DFT results

Zr2TiSn (space group P4/mmm, no. 123) / WC / D(E) averaged from about 0.4 eV below to about 0.4 eV above EF: 1.334 states/eV per atom
Fe8B3C (space group P422, no. 89) / PBEsol+SOC / D(E) averaged from about 0.4 eV below to about 0.4 eV above EF: 0.882 states/eV per atom / maximum spin magnetic moment on a single atom: 1.706 μB / maximum magnitude of the site-projected orbital moment: 0.033 μB
Sc4SiGe3 (space group Cm, no. 8) / DFT-PBEsol / D(E) averaged from about 0.4 eV below to about 0.4 eV above EF: 0.514 states/eV per atom / shear modulus (VRH average): 66.52 GPa / VRH Young's modulus: 163.6 GPa / maximum phonon frequency at Γ (simulation cell): 342.5 cm^-1 / excess enthalpy over a mechanical mixture of Cmcm ScSi and Cmcm ScGe: 4.388 meV per atom / Hill-averaged Poisson ratio: 0.230
V3SnC2 (space group P63/mmc), on the lattice of V3AlC2 / DFT-HSE06 / D(E) averaged from about 0.4 eV below to about 0.4 eV above EF: 0.491 states/eV per atom